At the r²SCAN level, TiPd2Zn (Pmmn, no. 59) shows a states at the Fermi level per eV per atom of its element (Ti 3d) of 1.21, a states at the Fermi level per eV per atom of its element (Pd 4d) of 0.22 and a states at the Fermi level per eV per atom of its element (Zn 3d) of 0.011.
At the r²SCAN level, TiNb2Au (P4/mmm) shows a states at the Fermi level per eV per atom of its element (Ti 3d) of 1.22, a states at the Fermi level per eV per atom of its element (Nb 4d) of 1.05 and a states at the Fermi level per eV per atom of its element (Au 5d) of 0.22.
At the r²SCAN+U level, Ba2MnRuO6 (C2/m, no. 12) shows an effective density of valence states at 300 K of 7.2e+19 per cm³, a distance to the next valence band of its spin of 0.61 eV and a distance to the valence top of the other spin of 0.60 eV.
According to r²SCAN, Y2MgSn2 (Immm, no. 71) has a plasma frequency of 3.71 eV, a rms Fermi velocity of 5.22 ×10⁵ m/s, a resistivity times mean free path of 21.2 ×10⁻¹⁶ Ω m², a lowest plasma frequency of 2.38 eV, a highest plasma frequency of 5.26 eV and a resistivity times mean free path along best axis of 12.7 ×10⁻¹⁶ Ω m².
At the r²SCAN+rVV10 level, Sn3SeS2 (Immm) shows a calculated band gap of 0.00 eV.
According to r²SCAN+rVV10 shifted to the HSE06 gap, CePuBr6 (C2/m, no. 12) has a refractive index at long wavelengths of 1.79, an electronic permittivity of 3.20, a refractive index at 589 nm of 1.82, a birefringence at long wavelengths of 0.062, a birefringence at 589 nm of 0.069 and a Abbe number of 38.
According to r²SCAN, AgScSe2 (R3m) has a shear modulus of 18.4 GPa, a Young's modulus of 50.2 GPa, a Poisson ratio of 0.37, a density of 5.42 g/cm³, a hydrostatic bulk modulus of 61.7 GPa and a universal anisotropy index of 2.2. In the lab, AgScSe2 (orthorhombic, AgErSe2 type, P212121) shows a density of 5.33 g/cm³ (X-ray density).
According to r²SCAN+rVV10, Tl5SbS4Cl2 (Amm2, no. 38) has a distance to the next valence band of 0.32 eV.